With PBEsol, we obtain for the rubidium gallium hydride Rb2GaH5 (space group No. 107) (on the lattice of Rb2AuH5) (remark: doubtful) a static dielectric constant of 8.
With PBEsol, we obtain for ordered Sc0.25Ga0.25Al0.5N (space group No. 25) a static dielectric constant of 10.